Task: estimate the r2SCAN shifted to the HSE06 gap result for Na3Ga(PO4)2 (space group P-1).
Answer: energy at which direct absorption first reaches 1 per micrometre 7.10 eV, calculated energy difference ΔE (absorption onset minus band gap) 0.89 eV, energy at which direct absorption first reaches 10 per micrometre 7.85 eV, absorption coefficient at 589 nm from direct transitions 0.00 per μm and ideal solar cell efficiency for a 0.5 μm thick absorber with direct absorption only 0.0 %

Q: What does DFT-r2SCAN give for Ca3In2Rh (space group C2/c, no. 15)?
A: The nearest-neighbour bond length d(Ca–Rh) is 2.66 angstrom and the nearest-neighbour In–In distance is 2.79 angstrom.

Task: estimate the r2SCAN shifted to the HSE06 gap result for LaO12Tc3 (space group R3c, no. 161).
Answer: zero-frequency electronic refractive index 1.90, ion-clamped dielectric constant 3.60, index of refraction at 589 nm 1.96, Δn (long-wavelength limit) 0.029, optical anisotropy Δn (589 nm) 0.032 and Abbe number 21

Task: estimate the r2SCAN+U result for Cs4F12Mn2Pd (space group I41/amd, no. 141).
Answer: mean Cs Bader volume 33.0 Å³, mean Mn Bader volume 7.9 Å³, mean Pd Bader volume 16.8 Å³ and mean F Bader volume 15.0 Å³